Calculated properties

N3Nb2 (#167); r²SCAN; magnetization M 0.00 μB per atom
Cs2Te5 (#63); r2SCAN+rVV10; magnetization M 0.00 μB per atom
ordered Cd0.5Zn0.5Te (#160); r2SCAN+rVV10; magnetization M 0.00 μB per atom
BePtTh (#198); r²SCAN; magnetization M 0.00 μB per atom
GaNdSb2 (#20); r2SCAN+rVV10 (remark: 4f moments left out); magnetization M 0.00 μB per atom
Ir4SrY (#216); r²SCAN; magnetization M 0.00 μB per atom
BMgPbPd6 (#216); r²SCAN; magnetization M 0.00 μB per atom
RbS2 (C2); r2SCAN+rVV10; magnetization M 0.00 μB per atom
C2Th (#139); GGA-PBEsol; magnetization M 0.00 μB per atom
B2LuTc (#62); r²SCAN; magnetization M 0.00 μB per atom
Rb2Sb4O7 (P-1); r²SCAN; magnetization M 0.00 μB per atom
Pd2Hg (I4/mmm); r²SCAN; magnetization M 0.00 μB per atom
Cs2RbKBr4 (R-3m); r2SCAN+rVV10; magnetization M 0.00 μB per atom
IKO6Ti (#149); r2SCAN+rVV10; magnetization M 0.00 μB per atom
Ge3O14SnY4 (#166); r²SCAN; magnetization M 0.00 μB per atom
As2BaZn4 (#65); r2SCAN+rVV10; magnetization M 0.00 μB per atom
B3LaO6 (#15); r²SCAN; magnetization M 0.00 μB per atom
Au2BiK (#129); r2SCAN+rVV10; magnetization M 0.00 μB per atom
CaZn (Cmcm); GGA-PBEsol; magnetization M 0.00 μB per atom
CdO2Tl2 (#139); HSE; magnetization M 0.00 μB per atom
CsK2 (#194); r²SCAN; magnetization M 0.00 μB per atom
Lu2PtRh3 (#166); GGA-PBEsol; magnetization M 0.00 μB per atom
BrCsO3 (#160); r2SCAN+rVV10; magnetization M 0.00 μB per atom
IrLaPSi2 (#107); r2SCAN+rVV10; magnetization M 0.00 μB per atom
Br3NbO (#44); r2SCAN+D4; magnetization M 0.00 μB per atom
C6CaLi2P (#156); r2SCAN+rVV10; magnetization M 0.00 μB per atom
La4Rh3 (#220); r²SCAN; magnetization M 0.00 μB per atom
F6Hg3Si (#10); r2SCAN+rVV10; magnetization M 0.00 μB per atom
I4Li2Zn (#121); r2SCAN+rVV10; magnetization M 0.00 μB per atom
FH5O2 (#5); r2SCAN+rVV10; magnetization M 0.00 μB per atom
Mg3P4Y2 (#186); r²SCAN; magnetization M 0.00 μB per atom
CuLaSb2 (#129); GGA-PBEsol; magnetization M 0.00 μB per atom